DFT results

CsBH4(001) (No. 216), 10.8 Å film by PET-OMAD-S (machine-learned potential) -> surface energy 0.08 J m-2
Cd2STe(010) (No. 26), 7.5 Å film by LDA (remark: doubtful: it includes the strain energy of another functional's geometry) -> surface energy 0.41 J m-2
Ag2Au2La(100) (No. 139), 4.0 Å film by r²SCAN -> surface energy 1.09 J m-2
MgZrRh (P4/nmm), (100) surface, 13.0 Å film by LDA (remark: doubtful: it includes the strain energy of another functional's geometry) -> surface energy 2.20 J m-2